{"compound": "the Σ3 (11-1)/(-1-15)[1-10] asymmetric tilt grain boundary in fcc Rh", "method": "r²SCAN", "min. Rh-Rh interatomic distance, d_min [angstrom]": 2.49}